Simulation summary

SCAN gives SnGe₄SiN₈ [I4̄] a volume per atom of 11.7 Å³ per atom.